*NH3 + *Cl → *NH2 + *HCl on Ru(0001) was studied in optB88-vdW//rev-vdW-DF2 (remark: not checked against measurements), where its reaction energy (each species adsorbed separately) equals 1.80 eV.
the reaction MoO2Cl2* + B* → MoO2Cl* + BCl* on Mo(111) was studied in optB88-vdW//rev-vdW-DF2 (remark: this method puts whole depositions too far uphill), where its reaction energy (each species adsorbed separately) equals 0.11 eV.
The etch step (*O)SiF3 + HF(g) + H2O(g) → *OH + H2O(g) + SiF4(g) (HF breaking the last Si-O back bond, with H2O as the proton's relay; once the site has reacted with 2 HF) on amorphous SiO2 with 1.4 free OH per nm² (at the Si that starts bonded to F at 1.56, F at 1.57, F at 1.58 and O at 1.59 Å, whose 1.59 Å bond breaks, 1.45 nm² cell) was studied in HSE06-D3(BJ)//r2SCAN+rVV10 (remark: not checked against measurements; one patch of a glass that a learned potential made; one site of one small amorphous model; the surface is metastable, as it has a lower form), where its reaction energy (from the separated reactants to the separated products) equals 0.03 eV, its reaction energy (from the separated reactants to the separated products, at the best site found) equals -0.04 eV, its reaction energy (from the separated reactants to the adsorbed products, before desorption) equals -0.97 eV and its desorption energy of both gaseous products equals 1.00 eV.
the splitting of surface-bound Mo(NH3)(CO)2 into surface-bound Mo(NH2)(CO)2 and one hydrogen adatom on the (001) face of beta-Mo2N terminated by molybdenum and nitrogen was studied in optB88-vdW//rev-vdW-DF2 (remark: this method puts whole depositions too far uphill; the surface itself rearranges), where its reaction energy (each species adsorbed separately) equals -0.40 eV.
Within rev-vdW-DF2, the reaction CH3N* → CH2N* + H* on Rh(111) (remark: not checked against measurements) is found to have a reaction energy (each species adsorbed separately) of 0.17 eV.
Within r2SCAN+rVV10//rev-vdW-DF2, the loss of one H atom from adsorbed CH3N(CH2)CH2CHN(C)CH3 to the Al/Co-terminated CoAl(110) surface, leaving CH3N(C)CHCH2N(CH2)CH2* and H* (remark: not checked against measurements; the slab's lower magnetic state isn't used) is found to have a reaction energy (each species adsorbed separately) of -0.38 eV.
Within r2SCAN+rVV10, the reaction O-H* + MoO2Cl2 → O-MoOCl2(OH)* on Si(100)-(2×1) surface with one OH and one H per dimer and all OH groups aligned on one side of the row (1.18 nm² supercell) (remark: not checked against measurements) is found to have a reaction energy (from the separated reactants to the adsorbed products) of -0.91 eV.
Within rev-vdW-DF2, the surface reaction cyclo[C(CH2CH3)(O)CHCHCHCH](ads) → EtCp(ads) + O(ads) on Ir(111) (remark: not checked against measurements) is found to have a reaction energy (each species adsorbed separately) of -0.42 eV.
Within optB88-vdW//rev-vdW-DF2, the loss of one Cl atom from adsorbed Al(CH3)2Cl2 to the Al/Sc-terminated Al3Sc(111) surface, leaving Al(CH3)2Cl* and Cl* (remark: this method puts whole depositions too far uphill) is found to have a reaction energy (each species adsorbed separately) of -0.31 eV.
Within optB88-vdW//r2SCAN+rVV10, the reaction O-H* + Ru(tmm)(CO)3 → O-Ru(CO)3(tmm·H)* (Ru(tmm)(CO)3 = tricarbonyl(trimethylenemethane)ruthenium) at a full inhibitor layer of (dimethylamino)trimethylsilane (bound by SiMe3(NMe2) + H* → SiC3H9* + C2H7N; 2.5 per nm²) on a-HfO2 (6.7 OH/nm²) (1.19 nm² supercell) (remark: not checked against measurements; one patch of a glass that a learned potential made) is found to have a reaction energy (from the separated reactants to the adsorbed products) of 0.33 eV.
scission of surface-bound Al(CH2CHCH2)(C2H5)2 into surface-bound Al(C2H5)2 and CH2CHCH2 on the Al/Rh termination of RhAl(110) was studied in r2SCAN+rVV10//rev-vdW-DF2 (remark: this method puts whole depositions too far uphill), where its reaction energy (each species adsorbed separately) equals -0.35 eV.
the reaction cyclo[C(O)CH2CHCHCHCHCH2CH]* + O* → cyclo[C(O)CH2CHCHCHCHCHCH]* + OH* on Cu(111) was studied in r2SCAN+rVV10//rev-vdW-DF2 (remark: not checked against measurements), where its reaction energy (each species adsorbed separately) equals -0.57 eV.
Within rev-vdW-DF2//r2SCAN+rVV10, the reaction [C2H5O]* + Ru(EtCp)2 → EtCp* + [C2H5O]Ru(EtCp) (Ru(EtCp)2 = bis(ethylcyclopentadienyl)ruthenium) at a full inhibitor layer of ethanol (bound by EtOH + OH* → C2H5O* + H2O; 4.1 per nm²), less one molecule per cell, on a-TiO2 (4.1 OH/nm²) (1.46 nm² supercell) (remark: not checked against measurements; one patch of a glass that a learned potential made; the separated products may be too high) is found to have a reaction energy (from the separated reactants to the separated products) of 2.36 eV.
Within optB88-vdW//rev-vdW-DF2, loss of one H atom from adsorbed TaHI4 to the surface, forming TaI4* and H*, on Al-terminated Al3Ta(110) (remark: this method puts whole depositions too far uphill) is found to have a reaction energy (each species adsorbed separately) of 0.18 eV.
Within RPBE//rev-vdW-DF2, the reaction AlCpCl* → AlCl* + (Cp)* on Al/Ni-terminated NiAl(110) (remark: this method puts whole depositions too far uphill) is found to have a reaction energy (each species adsorbed separately) of 0.47 eV.
CCHCHCHC* → CHCHC* + CHC* on Al-terminated Al3Ti(110) was studied in r2SCAN+rVV10//rev-vdW-DF2 (remark: not checked against measurements), where its reaction energy (each species adsorbed separately) equals 0.36 eV.
the reaction BO* → B* + O* on Si-terminated C54-TiSi2(111) was studied in optB88-vdW//rev-vdW-DF2 (remark: not checked against measurements; the surface itself rearranges), where its reaction energy (each species adsorbed separately) equals -0.36 eV.
the reaction SiClN(CH3)2* → N(CH3)2* + SiCl* on Ni-terminated δ-Ni2Si(100) (axes b < a < c) was studied in optB88-vdW//rev-vdW-DF2 (remark: not checked against measurements), where its reaction energy (each species adsorbed separately) equals 0.36 eV.
the reaction Rh(acac)* + H* → Rh* + Hacac* on Si-terminated MnP-type RhSi(011) (axes b < a < c) (Hacac: acetylacetone (enol), acac: acetylacetonate) was studied in r2SCAN+rVV10//rev-vdW-DF2 (remark: this method puts whole depositions too far uphill), where its reaction energy (each species adsorbed separately) equals 1.44 eV.
The reaction Cl* + H* → HCl(g) (recombinative desorption) at neighbouring atoms of two dimers in one row (Ge-Cl and Ge-H) on otherwise H-passivated Ge(001)-(2×1) surface with the first atom dimerized with a single Sb atom (Sb left uncapped by H, simulation cell 2.56 nm² in area) was studied in r2SCAN+rVV10 (remark: not checked against measurements), where its reaction energy (to the separated products) equals 2.33 eV.